Task: estimate the DFT-PBE result for Nb4AsP3 [C2].
Answer: cell volume per atom 16 Å3/atom

Task: estimate the DFT-PBE result for zinc-blende SiGe.
Answer: cell volume per atom 22 Å3/atom